With r2SCAN and PBEsol+U, we obtain for CrPTe [#198] (remark: signs depend on the cell's orientation) a piezo constant e14 of 0.03 C/m2.

Calculations on Bi$_2$PdFeZr$_2$ [#122] with r2SCAN (remark: signs depend on the cell's orientation) yield a piezo constant e14 of 0.86 C/m2 and a piezo constant e36 of 1.56 C/m2.

Calculations on SnHgTl$_2$Se$_4$ [#121] with r2SCAN+rVV10 and r2SCAN (remark: signs depend on the cell's orientation) yield a piezo constant e14 of 0.23 C/m2 and a piezo constant e36 of 0.25 C/m2.

Calculations on ordered ZrSe$_{1.5}$S$_{1.5}$ [#6] with r2SCAN+rVV10 and r2SCAN (remark: signs depend on the cell's orientation) yield a piezo constant e11 of 0.18 C/m2, a piezo constant e12 of 0.03 C/m2, a piezo constant e13 of 0.00 C/m2, a piezo constant e15 of 0.01 C/m2, a piezo constant e24 of 0.04 C/m2 and a piezo constant e26 of 0.00 C/m2.

With r2SCAN, we obtain for BeZn$_4$S$_5$ [#119] (remark: signs depend on the cell's orientation) a piezo constant e15 of -0.06 C/m2 and a piezo constant e31 of -0.09 C/m2.

Calculations on MnMg$_4$Te$_5$ [#82] with r2SCAN+rVV10 and HSE06 (remark: signs depend on the cell's orientation) yield a piezo constant e14 of 0.11 C/m2, a piezo constant e15 of 0.08 C/m2, a piezo constant e31 of 0.08 C/m2 and a piezo constant e36 of 0.11 C/m2.

Calculations on HgCdTe2 [Cm] with r2SCAN+rVV10 and r2SCAN (remark: signs depend on the cell's orientation) yield a piezo constant e11 of 0.01 C/m2, a piezo constant e12 of -0.12 C/m2, a piezo constant e13 of -0.03 C/m2, a piezo constant e15 of 0.09 C/m2, a piezo constant e24 of -0.03 C/m2 and a piezo constant e26 of -0.08 C/m2.

Calculations on orthorhombic InAgS$_2$ with r2SCAN (remark: signs depend on the cell's orientation) yield a piezo constant e15 of -0.19 C/m2, a piezo constant e24 of -0.19 C/m2, a piezo constant e31 of -0.25 C/m2, a piezo constant e32 of -0.24 C/m2 and a piezo constant e33 of 0.43 C/m2.

With r2SCAN+U and HSE06, we obtain for TiSc$_2$MnO$_6$ [#146] (remark: signs depend on the cell's orientation) a piezo constant e11 of -0.30 C/m2, a piezo constant e14 of 0.20 C/m2, a piezo constant e15 of -0.59 C/m2, a piezo constant e22 of -0.14 C/m2, a piezo constant e31 of -0.79 C/m2 and a piezo constant e33 of -1.22 C/m2.

With r2SCAN, we obtain for ordered ZnSe$_{0.8}$S$_{0.2}$ [#156] (remark: signs depend on the cell's orientation) a piezo constant e15 of 0.05 C/m2, a piezo constant e22 of -0.03 C/m2, a piezo constant e31 of 0.07 C/m2 and a piezo constant e33 of -0.06 C/m2.

With r2SCAN+rVV10 and r2SCAN, we obtain for ordered Mg$_{0.5}$Zn$_{0.5}$Te [#31] (remark: signs depend on the cell's orientation) a piezo constant e15 of 0.06 C/m2, a piezo constant e24 of 0.06 C/m2, a piezo constant e31 of 0.05 C/m2, a piezo constant e32 of 0.08 C/m2 and a piezo constant e33 of -0.12 C/m2.

Calculations on ScBi$_2$YO$_6$ [#146] with r2SCAN (remark: signs depend on the cell's orientation) yield a piezo constant e11 of -0.55 C/m2, a piezo constant e14 of -0.50 C/m2, a piezo constant e15 of -2.32 C/m2, a piezo constant e22 of -1.80 C/m2, a piezo constant e31 of -3.32 C/m2 and a piezo constant e33 of -2.42 C/m2.

With r2SCAN+rVV10 and r2SCAN, we obtain for defect chalcopyrite In$_2$ZnTe$_4$ (remark: signs depend on the cell's orientation) a piezo constant e14 of -0.13 C/m2, a piezo constant e15 of 0.05 C/m2, a piezo constant e31 of 0.03 C/m2 and a piezo constant e36 of -0.15 C/m2.

With r2SCAN+U and HSE06, we obtain for RuNi$_2$AgO$_6$ [#146] (remark: signs depend on the cell's orientation) a piezo constant e11 of -0.35 C/m2, a piezo constant e14 of 0.03 C/m2, a piezo constant e15 of -0.24 C/m2, a piezo constant e22 of 0.22 C/m2, a piezo constant e31 of -0.34 C/m2 and a piezo constant e33 of -0.83 C/m2.

With r2SCAN+U and HSE06, we obtain for Mn$_4$MgO$_8$ [#7] (remark: signs depend on the cell's orientation) a piezo constant e11 of -0.04 C/m2, a piezo constant e12 of -0.22 C/m2, a piezo constant e13 of -0.05 C/m2, a piezo constant e15 of 0.13 C/m2, a piezo constant e24 of -0.14 C/m2 and a piezo constant e26 of -0.02 C/m2.

Calculations on ordered Ga$_{0.25}$Al$_{0.75}$As [#215] with r2SCAN (remark: signs depend on the cell's orientation) yield a piezo constant e14 of -0.11 C/m2.

Calculations on Mo$_2$TiBa$_3$O$_9$ [#5] with r2SCAN+U and PBEsol+U (remark: signs depend on the cell's orientation) yield a piezo constant e14 of 0.35 C/m2, a piezo constant e16 of -0.41 C/m2, a piezo constant e21 of -0.53 C/m2, a piezo constant e22 of -1.07 C/m2, a piezo constant e23 of -0.58 C/m2 and a piezo constant e25 of 0.30 C/m2.

With r2SCAN+rVV10 and r2SCAN, we obtain for ordered Hf$_{0.5}$Zr$_{0.5}$S$_3$ [#6] (remark: signs depend on the cell's orientation) a piezo constant e11 of 0.00 C/m2, a piezo constant e12 of 0.00 C/m2, a piezo constant e13 of 0.01 C/m2, a piezo constant e15 of 0.01 C/m2, a piezo constant e24 of 0.00 C/m2 and a piezo constant e26 of 0.00 C/m2.

With r2SCAN+rVV10 and r2SCAN, we obtain for AgIn5S8 [P-42m] (remark: signs depend on the cell's orientation) a piezo constant e14 of -0.32 C/m2 and a piezo constant e36 of -0.34 C/m2.

With r2SCAN, we obtain for As1 Ca4 N1 Se1 [I4mm] (remark: signs depend on the cell's orientation) a piezo constant e15 of -0.28 C/m2, a piezo constant e31 of 0.29 C/m2 and a piezo constant e33 of -0.79 C/m2.

With r2SCAN+rVV10 and r2SCAN, we obtain for Ag$_2$BaGeSeS$_3$ [#1] (remark: signs depend on the cell's orientation) a piezo constant e31 of 0.13 C/m2, a piezo constant e32 of -0.07 C/m2, a piezo constant e33 of -0.07 C/m2, a piezo constant e34 of 0.02 C/m2, a piezo constant e35 of 0.05 C/m2 and a piezo constant e36 of 0.08 C/m2.

With r2SCAN+U and HSE06, we obtain for CrAlGaF$_6$ [#5] (remark: signs depend on the cell's orientation) a piezo constant e34 of -0.12 C/m2 and a piezo constant e36 of 0.33 C/m2.

With r2SCAN, we obtain for SnCaTeO$_6$ [#149] (remark: signs depend on the cell's orientation) a piezo constant e14 of -0.08 C/m2 and a piezo constant e22 of 0.17 C/m2.

With r2SCAN, we obtain for AlRhZrMg [#216] (remark: signs depend on the cell's orientation) a piezo constant e14 of 1.07 C/m2.

With r2SCAN, we obtain for kurgantaite SrCaB$_5$O$_9$Cl·H$_2$O (remark: signs depend on the cell's orientation) a piezo constant e31 of -0.13 C/m2, a piezo constant e32 of -0.07 C/m2, a piezo constant e33 of 0.80 C/m2, a piezo constant e34 of 0.11 C/m2, a piezo constant e35 of -0.09 C/m2 and a piezo constant e36 of -0.07 C/m2.

Calculations on SrCo2V2O8 [I41cd] with r2SCAN+U and HSE06 (remark: signs depend on the cell's orientation) yield a piezo constant e15 of -0.32 C/m2, a piezo constant e31 of -0.27 C/m2 and a piezo constant e33 of -0.61 C/m2.

With r2SCAN, we obtain for Pb2TiO(SeO3)2ClF [P21] (remark: signs depend on the cell's orientation) a piezo constant e14 of -0.26 C/m2, a piezo constant e16 of -0.13 C/m2, a piezo constant e21 of -0.30 C/m2, a piezo constant e22 of -1.74 C/m2, a piezo constant e23 of -0.78 C/m2 and a piezo constant e25 of -0.31 C/m2.

Calculations on GaInBa$_2$S$_5$ [#36] with r2SCAN+rVV10 and r2SCAN (remark: signs depend on the cell's orientation) yield a piezo constant e15 of -0.12 C/m2, a piezo constant e24 of 0.03 C/m2, a piezo constant e31 of -0.19 C/m2, a piezo constant e32 of 0.43 C/m2 and a piezo constant e33 of -0.22 C/m2.

With r2SCAN+rVV10 and r2SCAN, we obtain for AlLaTe$_2$ [#6] (remark: signs depend on the cell's orientation) a piezo constant e11 of 0.60 C/m2, a piezo constant e12 of -0.28 C/m2, a piezo constant e13 of 0.02 C/m2, a piezo constant e15 of 0.00 C/m2, a piezo constant e24 of -0.49 C/m2 and a piezo constant e26 of -0.18 C/m2.

With r2SCAN+rVV10 and r2SCAN, we obtain for Tl2S5 [P212121] (remark: signs depend on the cell's orientation) a piezo constant e14 of -0.16 C/m2, a piezo constant e25 of 0.04 C/m2 and a piezo constant e36 of 0.05 C/m2.

Calculations on MoY$_2$CaO$_6$ [#1] with r2SCAN+U and HSE06 (remark: signs depend on the cell's orientation) yield a piezo constant e11 of -0.07 C/m2, a piezo constant e12 of 0.32 C/m2, a piezo constant e13 of 0.01 C/m2, a piezo constant e14 of 0.13 C/m2, a piezo constant e15 of -0.19 C/m2 and a piezo constant e16 of 0.04 C/m2.

Calculations on BOS [#1] with r2SCAN+rVV10 and r2SCAN (remark: signs depend on the cell's orientation) yield a piezo constant e11 of 0.05 C/m2, a piezo constant e12 of 0.01 C/m2, a piezo constant e13 of -0.01 C/m2, a piezo constant e14 of 0.00 C/m2, a piezo constant e15 of 0.06 C/m2 and a piezo constant e16 of -0.03 C/m2.